bare W(110), reaction Mo(NtBu)2(NMe2)2 → Mo(NtBu)(NMe2)2* + NtBu* (Mo(NtBu)2(NMe2)2 = bis(tert-butylimido)bis(dimethylamido)molybdenum) at a full inhibitor layer of acetylacetone (enol) (bound by Hacac → C5H7O2* + ½ H2; 2.7 per nm²), 1.48 nm² cell, gas at 10 Pa
functional: transition-state theory on r2SCAN+rVV10
remark: not checked against measurements; from a constrained structure, not a true saddle; the final products' energy is unknown; with estimated vibrations
log10 of the net rate per site in s⁻¹, ignoring competing reactions (150 °C): -98.0
log10 of the net rate per site in s⁻¹, ignoring competing reactions (250 °C): -80.6
log10 of the net rate per site in s⁻¹, ignoring competing reactions (350 °C): -68.7

Al2O3 on Si(001), Si atom (bonded to 1 O at 1.66 Å and 3 Si at 2.33 to 2.39 Å; 0.7 Å into the Si from the interface) in a stack
functional: HSE
remark: one small model of the interface
intrinsic-atomic-orbital (IAO) charge of Si (ground state): 0.55 e

TS2 structure for aqueous-phase Si–N scission of Si(OH)$_{3}$-NHCH$_{3}$ (a molecular model of SiCN) by the HF$_{2}$⁻ anion, 3 further explicit waters, etchant at 1 mol/L, associative path; at this point: Si-N breaks
functional: B3LYP-D4/C-PCM
Si-N distance (bond to the leaving group): 2.581 Å
magnitude of the imaginary frequency: 45 cm-1

surface reaction SiHCH₃(a) → SiCH₃(a) + H(a) on the Si termination of hexagonal MoSi₂(101̄1)
functional: harmonic transition-state theory on RPBE//rev-vdW-DF2
remark: no saddle was found on the path
log10 of the forward rate constant in s⁻¹ (200 °C): 13.0
log10 of the forward rate constant in s⁻¹ (300 °C): 13.1
log10 of the forward rate constant in s⁻¹ (400 °C): 13.1
log10 of the backward rate constant in s⁻¹ (300 °C, per site at unit coverages): 8.7